| Formula | Space group | Case | Theory | Remark | Transition level above valence band (+2/0) [eV] |
|---|---|---|---|---|---|
| stibnite Sb₂S₃ | Pnma | germanium-for-sulfur substitution, at the 4c position, 3 × Sb at ⟨d⟩ = 2.75 Å | G0W0 from r2SCAN + r2SCAN+rVV10 relaxation energies | not converged with the cell's size; not checked against measurements | 0.97 |